Calculated properties

r²SCAN predicts that ZnO (space group P63mc) doped with 2.6×10²¹ cm⁻³ Mo (6.25% of the Zn sublattice) (periodic array of neutral dopants, at the undoped r2SCAN lattice, site symmetry m) (remark: not checked against measurements; another form is close in energy, and other methods may prefer it) has a mean nearest-neighbor distance of Mo of 2.042 Å, a shortest nearest-neighbor distance of Mo of 1.974 Å, a longest nearest-neighbor distance of Mo of 2.095 Å, a displacement of Mo from the lattice site of 0.42 Å, a magnetic moment per dopant of 3.04 μB and a mean nearest-neighbor distance of the replaced atom in the undoped host of 1.973 Å. r²SCAN predicts that rutile GeO2 (P42/mnm) with Mo at 4.17% of the Ge positions and a dopant density of 1.5 × 10²¹ /cm³ (periodic array of neutral dopants, at the undoped r2SCAN lattice, site symmetry mmm) (remark: not checked against measurements) has a mean nearest-neighbor distance of Mo of 1.983 Å, a shortest nearest-neighbor distance of Mo of 1.968 Å, a longest nearest-neighbor distance of Mo of 1.991 Å, a displacement of Mo from the lattice site of 0.00 Å, a magnetic moment per dopant of 2 μB and a mean nearest-neighbor distance of the replaced atom in the undoped host of 1.888 Å.